the monoclinic Pd8Cu3 (001) surface (C2/m, no. 12) (t_film = 9.4 Å) was studied in DFT-r2SCAN, where its electron work function equals 4.6 eV. Within DFT-r2SCAN, a neutral Sr vacancy in SrMg2PtGe (I4mm) (25-atom cell) is found to have an average DOS within approximately ±0.4 eV of the Fermi level of 0.447 states/eV per atom. A neutral H interstitial in Cd4Zn2Se5Te (Cm) (36-atom cell, from the pure elements) was studied in r²SCAN+SOC (remark: doubtful: it includes the strain energy of another functional's geometry), where its ΔEf equals 2.3 eV. Within DFT-PBEsol, the tetragonal In4Sn (101) surface (P4/nbm, no. 125) (t_film = 9.2 Å) is found to have a γ_surf of 0.4 J m⁻². Within DFT-r2SCAN, the (100) surface of KMnF3 (P21/m) (8.8 Å film) (remark: not the ground state; doubtful: it includes the strain energy of another functional's geometry) is found to have a γ_surf of 0.6 J m⁻². tetragonal NbNi2Al5 (I4/mmm, no. 139) was studied in r²SCAN+rVV10, where its calculated band gap equals 0.0 eV. trigonal Y5As3 (P-31m, no. 162) was studied in DFT-r2SCAN, where its lattice parameter a equals 8.503 Å and its unit cell dimension c equals 6.122 Å. Within DFT-PBEsol, a neutral Na-on-Fe antisite in NaAcFeH6 (P3m1) (54-atom cell) is found to have a net spin magnetic moment per cell of 1 μ_B and a largest atomic spin magnetic moment of 0.277 μ_B. Within DFT-HSE06, the rhombohedral KScSe2 (11-20) surface (R-3m, no. 166) (t_film = 7.9 Å) is found to have a calculated band gap of 2.8 eV. An atomically thin sheet of monoclinic ordered Sn0.5Ge0.5S0.75Se1.25 (Pm, no. 6) (2-layer-thick film) was studied in HSE06+D3, where its calculated minimum direct energy gap equals 1.108 eV. Within DFT-PBEsol, Cu at the Ni position (5-fold site) in orthorhombic Y2CoNi3As4 (C222, no. 21) (1 out of 9) (remark: doubtful: it relaxed to a cell whose proportions differ from the given one's by over 8%) is found to have an average DOS within approximately ±0.4 eV of the Fermi level of 0.523 states/eV per atom, a spin polarisation in the vicinity of the Fermi level of -13.82 %, a net spin magnetic moment per cell of 1.978 μ_B and a largest atomic spin magnetic moment of 0.570 μ_B. The (110) surface of Sc4AgCu (P4/mmm) (6.9 Å film) was studied in DFT-PBEsol, where its magnetic moment equals 0.0 μB/atom. An atomically thin sheet of tetragonal CrPO5 (P4/n, no. 85) (2-layer-thick film) was studied in PBEsol+U+SOC, where its magnetic moment equals 0.1 μB/atom. Within DFT-PBEsol, neutral antisite Rh on the Mg sublattice in cubic MgFeRhPt (F-43m, no. 216) (supercell of 32 atoms) is found to have an average DOS within approximately ±0.4 eV of the Fermi level of 0.807 states/eV per atom, a spin polarisation in the vicinity of the Fermi level of -63.57 %, a net spin magnetic moment per cell of 33.32 μ_B and a largest atomic spin magnetic moment of 3.263 μ_B. the tetragonal Cs2HgSnTe4 (100) surface (I-42m, no. 121) (t_film = 13.5 Å) was studied in SG4, where its conduction band minimum below the vacuum level equals 3.8 eV. A neutral Se vacancy (site 1 of 3) in Hf4ZrSe10 (C2/m) (45-atom cell) was studied in r²SCAN+D3(BJ), where its calculated largest energy gap near the Fermi level equals 1.054 eV and its calculated gap between the highest occupied and lowest unoccupied levels equals 0.000 eV. ScZrN2 (P4/mmm) was studied in DFT-PBEsol, where its volume per atom equals 11 Å³ per atom. B at the Ga position (next to 1 P and 3 Sb) in monoclinic Ga4Al2P3Sb3 (Pm, no. 6) (1 out of 8) was studied in DFT-r2SCAN, where its lattice parameter a equals 7.046 Å, its b-axis lattice constant equals 4.056 Å, its unit cell dimension c equals 9.918 Å, its ⟨dNN⟩ (dopant site, 4-fold coordination) equals 2.253 Å and its per-atom volume change ΔV/V0 equals -3.757 %. The (110) surface of BeCu (Pm-3m) (9.4 Å film) was studied in r²SCAN+D4, where its electron work function equals 5.2 eV. Within DFT-HSE06, CsRbNp2Cu2S6 (Amm2) (remark: doubtful) is found to have a calculated band gap of 2.1 eV. The neutral Ti vacancy in C49-TiSi2 (30-atom supercell, Ti-rich conditions) was studied in revTPSS (remark: doubtful: it includes the strain energy of another functional's geometry), where its ΔEf equals 3.2 eV. trigonal RbLiTeCl6 (P312, no. 149) was studied in HSE12s, where its calculated minimum direct energy gap equals 3.902 eV. LuS2 (C2/m) was studied in DFT-r2SCAN, where its calculated band gap equals 2.2 eV. Np2AsP (P4/mmm) was studied in MACE-MPA-0 (machine-learned potential), where its VRH shear modulus G equals 19.66 GPa, its E_Hill equals 55.68 GPa, its alloy formation enthalpy from the Pm-3m parent compounds NpAs and NpP equals 17.40 meV atom⁻¹, its νH equals 0.416, its longitudinal sound velocity vl (polycrystalline) equals 3.403 km s⁻¹ and its polycrystalline transverse sound velocity equals 1.289 km s⁻¹.